First-principles data

compound	space group	case	measured	method	remark	result
Ba2SrTi3O9	Amm2	-4.5% biaxial strain in the (010) plane	-	DFT-PBEsol	-	electron effective mass 0.73 electron masses
B6NP5	Pmm2, no. 25	under biaxial strain of +1.5% in the (001) plane	-	GFN1-xTB (tight binding)	-	hole mass (harmonic mean over directions) 0.285 m_e; energy relative to the unstrained cell 5.595 meV/atom; mean in-plane stress, positive in tension 5.379 GPa
CaPb2Te3	Immm, no. 71	lattice fixed to that of CaSn2Te3	-	DFT (r2SCAN)	-	mean distance to the nearest neighbour 3.176 Å; mean distance from the Pb site to its 6 nearest neighbours 3.212 Å
HgZn3STe3	R3m	+1.5% biaxial strain in the (0001) plane, other dimensions held	-	DFT (r2SCAN)	-	energy relative to the unstrained cell 4.129 meV/atom; mean in-plane stress, positive in tension 1.609 GPa
AgSnBi	I4mm, no. 107	-	-	DFT (LDA)	without LO-TO splitting	highest zone-center phonon 119 cm⁻¹
SrRu2Ga2	I4/mmm, no. 139	-	-	WC	-	density of states within about 0.2 eV of the Fermi level 1.075 states/eV per atom
Mo3Te4	R-3, no. 148	[0001] axis strained uniaxially by -2%	unstrained Mo3Te4 (hR15, R-3): band gap 0 eV (a metal, no gap)	r2SCAN+D3(BJ)-ATM	-	theoretical band gap 0.00 eV
HfNbAg	I4mm, no. 107	lattice fixed to that of HfZrAg	-	MACE-MPA-0 (machine-learned potential)	-	bulk modulus 75 GPa